We ran r²SCAN on monoclinic stannic sulfide (SnS2) (space group No. 14) and found that its hole effective mass (harmonic mean over directions) is 0.786 m_e.
We ran HSE06 on tetragonal Au2ScAsSe4 (space group No. 82) and found that its atomic volume is 27.1 Å^3/atom.